Simulation summary

crystal & symmetry & case & method & Bader charge of the Co atom in charge state +2 [e] & Bader charge of the Co atom in charge state +1 [e] & Bader charge of the Co atom in charge state 0 [e] & Bader charge of the Co atom in charge state -1 [e] \\
\hline
ordered In$_{0.25}$Al$_{0.75}$As & No. 215 & Co$_{i}$, alloy with an ordered atomic arrangement & r²SCAN & 0.50 & 0.18 & -0.30 & -0.66 \\